Calculated properties

Calculations on monoclinic F3RbSn (space group No. 14) with r2SCAN yield an E_f of -2.7 eV per atom.
With r2SCAN, we obtain for orthorhombic Ge3MoPt2 (space group No. 26) an unscreened Drude plasma frequency ħω_p of 3.40 eV, a lowest principal unscreened plasma frequency of 2.47 eV, a lowest volume plasmon energy E_p of 19.88 eV, a solar absorptivity of the opaque material of 51 %, a VLT (10 nm film) of 22 % and an energy width ΔE of the hyperbolic window of 0.00 eV.
With r2SCAN+U, we obtain for monoclinic Ca3Fe6O16Sn2 (space group No. 6) a valence-band effective DOS at 300 K of 1.7e+20 cm⁻³, a splitting between the top valence band and the next same-spin band of 0.23 eV and a separation of the valence-band edges of the two spin channels of 0.41 eV.
With r2SCAN, we obtain for Y2NiRh2Si3 (space group Amm2) a shortest Ni–Si distance of 2.26 angstrom, a shortest Rh–Si distance of 2.38 angstrom, a shortest Y–Si distance of 2.96 angstrom and a shortest Y–Ni distance of 3.00 angstrom.
With r2SCAN, we obtain for tetragonal CIrLa2Pt (space group No. 123) a volume of 22 A^3/atom.
With r2SCAN, we obtain for Sc6TiIn5 (space group Cmmm) (remark: metallic, and in good metals electrons carry most of the heat) a B/G of 2.05, a longitudinal sound velocity v_L of 4.70 km s⁻¹, a transverse speed of sound of 2.55 km s⁻¹, an average elastic wave velocity v_m of 2.85 km s⁻¹, a Debye temperature of 302 K and a minimum lattice thermal conductivity of 0.69 W/m-K.
With r2SCAN+U, we obtain for cubic AlFeO6Sr2 (space group No. 225) an orbital-resolved DOS at E_F for Sr 4d (eV⁻¹ per Sr atom) of 0.003, an orbital-resolved DOS at E_F for Fe 3d (eV⁻¹ per Fe atom) of 0.038, an orbital-resolved DOS at E_F for Al 3p (eV⁻¹ per Al atom) of 0.001 and an orbital-resolved DOS at E_F for O 2p (eV⁻¹ per O atom) of 0.098.
With r2SCAN, we obtain for hexagonal Fe6HfP4 (space group No. 187) a largest local spin moment inside an integration sphere of 2.08 Bohr magnetons.
Calculations on monoclinic Ca2CeCl8 (space group No. 12) with HSE06 yield a calculated electronic band gap of 2.2 eV.
With r2SCAN with spin–orbit coupling, we obtain for Mg3Se2S (space group Cc) a spin-orbit-induced spin splitting in the valence band of 0.00 meV and a conduction-electron spin splitting of 0.00 meV.
Calculations on rhombohedral Br6CdRb2Sn (space group No. 148) with r2SCAN+rVV10 yield an energy above hull (E_hull) of 39 meV per atom, a cohesive energy (E_coh) of 2.90 eV per atom, a ρ of 4.26 g cm⁻³ and a formation energy per atom including spin-orbit coupling of -1.354 eV per atom.
With r2SCAN, we obtain for rhombohedral F6PbPt (space group No. 166) a B/G of 3.24, a longitudinal sound velocity v_L of 3.50 km s⁻¹, a transverse speed of sound of 1.64 km s⁻¹, an average elastic wave velocity v_m of 1.84 km s⁻¹, a Debye temperature of 230 K and a minimum lattice thermal conductivity of 0.66 W/m-K.